| compound | symmetry | case | theory | remark | surface energy per unit area [J/m²] |
|---|---|---|---|---|---|
| cubic TiMn2Sb(110) surface | Fm-3m | 6.4 Å thin film | DFT-r2SCAN | doubtful | 1.12 |